Task: estimate the r2SCAN+SOC result for VNi7As2 [I4/mmm].
Answer: MAE per unit volume 0.22 MJ/m³ and E_MCA 0.17 meV per magnetic atom

Q: What does r2SCAN+SOC give for Pd3Ni2Ti [Cmmm, orthorhombic]?
A: The MAE per unit volume is 0.14 MJ/m³ and the E_MCA is 0.035 meV per magnetic atom.

Task: estimate the r2SCAN+SOC result for AlFe3C [R-3m, rhombohedral].
Answer: MAE per unit volume 0.74 MJ/m³ and E_MCA 0.086 meV per magnetic atom

Task: estimate the r2SCAN+SOC result for Cu3Pt4Fe2 [C2/m, monoclinic].
Answer: MAE per unit volume 0.89 MJ/m³, E_MCA 0.34 meV per magnetic atom, anisotropy field 3.0 T, magnetic hardness parameter 1.43 and theoretical maximum energy product 109 kJ/m³